Simulation summary

* MoW2S6 [Cm], two-dimensional crystal, 3 monolayers: rVV10 (remark: doubtful) conduction band minimum below the vacuum level 4.38 eV
* B2AsSb (11-20) surface [R3m], 8.9 Å slab: HSE06@PBE conduction band minimum below the vacuum level 4.19 eV
* CaAl2Si2-type BaCd2As2 [P-3m1], (10-11) surface, 10.4 Å film: r2SCAN conduction band minimum below the vacuum level 3.91 eV
* SnGe4STe4 [R3m], (11-20) surface, 4.2 Å film: PBEsol conduction band minimum below the vacuum level 3.95 eV
* GeSb2SeTe3 [R3m], two-dimensional crystal, 1L: LDA (remark: doubtful) conduction band minimum below the vacuum level 4.32 eV
* Cd4S3Te (11-20) surface [R-3m], 3.9 Å slab: AM05 conduction band minimum below the vacuum level 3.89 eV
* B1 caesium chloride (001) surface, 10.3 Å slab: vdW-DF-C09 conduction band minimum below the vacuum level 0.40 eV
* SnPbSe2 (11-20) surface [R-3m], 8.7 Å slab: LDA conduction band minimum below the vacuum level 4.03 eV
* MgCd2S3 (11-20) surface [P3m1], 6.1 Å slab: optB86b-vdW conduction band minimum below the vacuum level 3.97 eV
* α-quartz beryllium difluoride (0001) surface [P3121], 12.2 Å slab: r2SCAN conduction band minimum below the vacuum level 2.24 eV
* norsethite MgBaC2O6 (11-20) surface [R-3m], 7.5 Å slab: PBEsol conduction band minimum below the vacuum level 2.68 eV
* tetragonal zircon BiVO4 [I41/amd], (110) surface, 7.7 Å film: HSE06 conduction band minimum below the vacuum level 4.90 eV
* Al2GaInP4 (010) surface [Cm], 3.9 Å slab: LAK conduction band minimum below the vacuum level 3.60 eV
* 1T-SnSSe, two-dimensional crystal, 4 monolayers: PBE+D3(BJ) (remark: doubtful) conduction band minimum below the vacuum level 5.93 eV
* Ge3Sn [P3m1], (11-20) surface, 8.3 Å film, hydrogen-capped: r2SCAN conduction band minimum below the vacuum level 3.38 eV
* wurtzite gallium monophosphide (10-10) surface, 10.1 Å slab: PBE+D3(BJ) conduction band minimum below the vacuum level 3.79 eV; vs lab value: GaP (cubic, F-43m): electron affinity 4 eV
* Al5P2As3 (11-20) surface [R3m], 4.0 Å slab: PBEsol conduction band minimum below the vacuum level 3.83 eV
* CdI2-type stannic selenide, two-dimensional crystal, 4 monolayers: r2SCAN+rVV10 conduction band minimum below the vacuum level 5.36 eV; vs lab value: SnSe2 (P-3m1): electron affinity 5.18 eV (n-type)
* rhombohedral moly disulfide, two-dimensional crystal, 2 monolayers: r2SCAN+rVV10 (remark: doubtful) conduction band minimum below the vacuum level 4.46 eV; vs lab value: MoS2 (P63/mmc): electron affinity 4 eV
* gray As [R-3m], sheet, 1 layer: PBE+D3(BJ) conduction band minimum below the vacuum level 3.72 eV
* rhombohedral CrCl3 [R-3], sheet, 1 layer: rev-vdW-DF2 conduction band minimum below the vacuum level 4.99 eV
* sodium bismuth disulfide (010) surface [Fdd2], 8.8 Å slab: PBE+D3(BJ) conduction band minimum below the vacuum level 3.78 eV
* Zn2SeTe (11-20) surface [P3m1], 4.2 Å slab: HSE06@PBE conduction band minimum below the vacuum level 2.91 eV
* BaTeS2 (100) surface [P-421m], 10.8 Å slab: PBE conduction band minimum below the vacuum level 4.02 eV